1. In3Al2N3As2 (space group R3m), at 1.5 GPa: DFT-PBEsol (remark: without LO-TO splitting) highest Γ-point phonon frequency 662 cm-1
2. AsOF (space group P2_1): HSE06+D3(BJ) (remark: without LO-TO splitting) highest Γ-point phonon frequency 830 cm-1